DFT results

## the gas-phase protolysis Sc(N(CH3)2)3 + HCl → Sc(N(CH3)2)2Cl + HN(CH3)2
ωB97X-D3(BJ) results
first reactant's reacting Sc–N bond length: 2.00 angstrom
Mayer bond order in reactant 1 of the Sc–N bond involved in the reaction: 0.88
first reactant's Hirshfeld charge on scandium: 0.68 e
internuclear distance of the reacting H–Cl bond in the second reactant: 1.28 angstrom
H–Cl Mayer bond order in the second reactant (reacting bond): 0.99